diamond cubic Si (Fd-3m), Au on Si's site, net spin 1 μB at charge 0 and 0 μB at charge -1 / DD-r2SCAN (remark: the spin is unsure) / configuration-coordinate difference ΔQ between the q = 0 and q = -1 equilibrium geometries 2.06 amu^½ Å / peak atomic displacement for the 0/-1 charge-state pair 0.11 Å
gas-phase reaction e + CdCl$_2$ → CdCl + Cl⁺ + 2e / B2GP-PLYP-D3(BJ)//ωB97X-D3(BJ) (remark: not checked against measurements) / minimum energy thermochemically required for the reaction at 0 K 16.69 eV
MoS$_2$ in the monolayer limit, one impact of a neutral 25 eV H atom, incident along the normal, aimed at a point 0.1 Å from the highest Mo atom, on a line that passes 1.77 Å from S at the top and 1.80 Å from S at the top, slab at 0 K / r2SCAN molecular dynamics (remark: one trajectory, not a mean) / largest depth attained by H along the inward normal from the uppermost host atom (negative above it) 0.77 Å / distance of closest approach between the projectile and any Mo atom 0.80 Å / distance of closest approach between the projectile and any S atom 1.59 Å / maximum S recoil energy in the slab 0.13 eV / maximum Mo recoil energy in the slab 1.02 eV
phosphosilicate glass with one P to eight Si (modelled as Si32P4O74), reaction P-O + HCl → P-Cl + H-O of one molecule with one P-O bond, at one 1.58 Å bond picked for a low transition state, with the attacked P bonded to 4 O, and the leaving O to 1 P and 1 Si at an angle of 137° to the bond / PBE0-D3(BJ) on r2SCAN+rVV10 geometries (remark: the glass is a bond-switching model; the highest of 2 saddles) / theoretical E$_{LUMO}$ − E$_{HOMO}$ at Γ for the TS cell 7.41 eV
the gas-phase dissociative electron attachment e⁻ + SnH3I → SnH3 + I⁻ / B2GP-PLYP-D3(BJ)//ωB97X-D3(BJ) (remark: not checked against measurements) / minimum energy thermochemically required for the reaction at 0 K -0.11 eV
gaseous PO2(OH)⁻, doublet, anion of: hydroxodioxophosphorus / ωB97X-D3(BJ) / minimum P–O distance between central atom and ligand 1.497 Å / center-to-ligand d$_{max}$(P–O) 1.679 Å / minimum O-P-O angle 106 deg / maximum O-P-O angle 125 deg
solid C8H18Ge2 (SMILES [CH3][Ge]([CH3])([CH3])[C]#[C][Ge]([CH3])([CH3])[CH3]), hypothetical molecular crystal isostructural with its silicon counterpart, space group P21/c, 2 formula units per primitive cell / PBE0-D4//rev-vdW-DF2 (remark: the same calculation in rev-vdW-DF2 missed its lab check on differences between like compounds; melting and decomposition are ignored; a very soft mode may overstate the entropy and pressure) / log10 vapour pressure (Pa) at -50 °C -1.1 / log10 vapour pressure (Pa) at 0 °C 2.1 / log10 vapour pressure (Pa) at 25 °C 3.3 / log10 vapour pressure (Pa) at 50 °C 4.3 / T$_{sub}$(P$_{vap}$ = 1 Torr) 273 K
Ga-doped layered hexagonal Zn$_{0.67}$Mg$_{0.33}$O with charge-compensating cation vacancies (Ga on 12.5%, vacancies on 6.25% of cation sites), layers held flat, zero external stress, random alloy modelled by one Zn$_{23}$Mg$_{16}$Ga$_6$O$_{48}$ SQS / r2SCAN+rVV10 (remark: not checked against measurements) / unit-cell edge length a 3.431 Å / cell length c 4.301 Å